[r²SCAN] silver impurity at the CSL Σ5 (310)[001] symmetric tilt boundary in fcc rhodium, one solute per 0.91 nm² of boundary area (remark: this method missed its lab check): E_seg,min (from a bulk Rh substitutional site, negative if bound) = -0.75 eV